First-principles data

At the rev-vdW-DF2 level, Al5PAs3Sb [Imm2] (on the lattice of Ga5PAs3Sb) (remark: doubtful) shows a hole eff. mass (directional harmonic avg.) of 0.403 m₀.
At the r²SCAN level, TaY3S7 [No. 63] shows a hole eff. mass (directional harmonic avg.) of 0.817 m₀.
At the LDA level, H6InGaN2F6 [No. 8] (-2% biaxial strain in the (001) plane) (remark: doubtful) shows a hole eff. mass (directional harmonic avg.) of 4.393 m₀.
According to vdW-DF-C09, Mo2CdCaO8 [No. 82] (on the lattice of SrCaMo2O8) has a hole eff. mass (directional harmonic avg.) of 2.484 m₀.
At the rev-vdW-DF2 level, Sn3Hf2S10 [No. 164] shows a hole eff. mass (directional harmonic avg.) of 0.872 m₀.
According to GFN1-xTB (tight binding), rhombohedral boron nitride (+4.5% shear strain between [1-100] and [11-20]) (remark: doubtful) has a hole eff. mass (directional harmonic avg.) of 1.297 m₀.
According to GGA-PBEsol, In4Pb3O9 [No. 155] (on the lattice of Ba3In4O9) has a hole eff. mass (directional harmonic avg.) of 1.669 m₀.
According to mTASK, GaMgSiN3 [No. 9] (+2% biaxial strain in the (001) plane) has a hole eff. mass (directional harmonic avg.) of 1.269 m₀.
At the r2SCAN+D3(BJ) level, W4S3Se5 [No. 6] shows a hole eff. mass (directional harmonic avg.) of 0.746 m₀.
According to PBEsol+D3, C18H12N4 [No. 2] (at 2 GPa) has a hole eff. mass (directional harmonic avg.) of 0.546 m₀.
At the GAM level, FrAg2CuS2 [C2/m] shows a hole eff. mass (directional harmonic avg.) of 0.917 m₀, a shear modulus (VRH average) of 5.33 GPa, an E_VRH of 13.80 GPa, a Poisson's ratio ν_H in the Hill approximation of 0.294 and a longitudinal wave velocity of the polycrystalline aggregate of 1.994 km/s.
At the r²SCAN level, AlIn4P4As [No. 160] shows a hole eff. mass (directional harmonic avg.) of 0.205 m₀.
According to LDA (VWN), cubic CaSiO3 perovskite [Pm-3m] has a hole eff. mass (directional harmonic avg.) of 0.862 m₀.
At the PBEsol+D3(BJ) level, SnCl2F [No. 139] (remark: doubtful) shows a hole eff. mass (directional harmonic avg.) of 0.480 m₀.
At the r²SCAN level, ZrKRbCl6 [No. 82] (remark: doubtful) shows a hole eff. mass (directional harmonic avg.) of 2.301 m₀.
At the r2SCAN+rVV10 level, C34H20F4O2 [No. 2] (remark: doubtful) shows a hole eff. mass (directional harmonic avg.) of 2.090 m₀.
According to r²SCAN, Sc3InAlN5 [R3m] (+1.5% biaxial strain in the (10-10) plane) has a hole eff. mass (directional harmonic avg.) of 0.665 m₀, an E_strained − E_unstrained of 6.409 meV/atom and a mean biaxial stress (tension positive) of 6.321 GPa.
At the r²SCAN level, γ-Si3N4 [Fd-3m] (+1.6% uniaxial strain along [110]) shows a hole eff. mass (directional harmonic avg.) of 0.738 m₀, an E_strained − E_unstrained of 4.176 meV/atom and a uniaxial stress σ (positive in tension) of 10.22 GPa.
According to BEEF-vdW, MoLuN3 [No. 40] has a hole eff. mass (directional harmonic avg.) of 0.774 m₀ and a median optical excitation energy of 4.571 eV.
According to r2SCAN+D4, C2N2O [No. 64] (remark: doubtful) has a hole eff. mass (directional harmonic avg.) of 2.135 m₀.
According to GLLB-SC, Rh4Sb4SeS3 [No. 146] (+3% biaxial strain in the (0001) plane) has a hole eff. mass (directional harmonic avg.) of 0.367 m₀.
At the rev-vdW-DF2 level, carbon dioxide (CO2) [No. 62] (at 1 GPa) shows a hole eff. mass (directional harmonic avg.) of 3.527 m₀.
At the r2SCAN+D3(BJ) level, C2H12Ga2N2 [No. 14] (remark: doubtful) shows a hole eff. mass (directional harmonic avg.) of 2.434 m₀.
According to r²SCAN, Zn6MgS6Se [No. 160] (-1% biaxial strain in the (0001) plane) has a hole eff. mass (directional harmonic avg.) of 0.463 m₀, an E_strained − E_unstrained of 2.045 meV/atom and a mean biaxial stress (tension positive) of -1.531 GPa.
According to GLLB-SC, AlGa7Te2Se6 [No. 156] (+2% uniaxial strain along [1-100], other dimensions held) has a hole eff. mass (directional harmonic avg.) of 0.361 m₀.
At the GGA-PBEsol level, CdMgS2 [No. 156] shows a hole eff. mass (directional harmonic avg.) of 0.508 m₀.
At the optB88-vdW level, C10H20MgO12 [No. 2] (remark: doubtful) shows a hole eff. mass (directional harmonic avg.) of 4.465 m₀.
According to vdW-DF, Zn7Se6Te [No. 160] has a hole eff. mass (directional harmonic avg.) of 0.310 m₀.
At the r²SCAN level, Sr2TeSe2 [No. 139] shows a hole eff. mass (directional harmonic avg.) of 0.593 m₀.
At the GGA-PBEsol level, HfIn2MgO6 [No. 148] (-0.5% uniaxial strain along [1-100]) (remark: doubtful) shows a hole eff. mass (directional harmonic avg.) of 1.627 m₀.
According to HSE06+D3, C4H12F4O2Se2Sn2 [No. 2] (-1.2% uniaxial strain along [100]) (remark: doubtful: the cell may not be fully relaxed) has a hole eff. mass (directional harmonic avg.) of 2.343 m₀, an E_strained − E_unstrained of 0.117 meV/atom and a uniaxial stress σ (positive in tension) of -0.112 GPa.
According to GGA-PBEsol, LiIBr2 [No. 194] has a hole eff. mass (directional harmonic avg.) of 1.087 m₀, an elastic stiffness constant C11 of 21.74 GPa, an elastic stiffness constant C12 of 8.53 GPa, an elastic stiffness constant C13 of 12.40 GPa and an elastic stiffness constant C33 of 95.07 GPa.